Calculated properties

Crystal	System	Theory	Remark	Al 2p3/2 binding energy shift relative to the substrate peak [eV]
AlN(0001) with 3/4 ML of F (1 ML = one per top-layer Al atom)	surface Al atom (bonded to F and 3 N; 1.8 Å below the adsorbate-free surface's top heavy atom; Al-F 1.66 Å, Al-N 1.87 to 1.90 Å; one of 2 alike) beside intact adsorbed AlCl3, adsorbate coverage of 1.00 per nm²	PBEsol ΔSCF on r²SCAN+rVV10 geometries	its lab check passed, but had no case like this; the slab has an unscreened polarization field; partly dissociated, with a bond stretched by over 18%; the slab's own field lowers the top's lines by roughly 0.55 eV against the substrate's; at best metastable, as a reacted form is lower; a bond of the surface opens	-0.48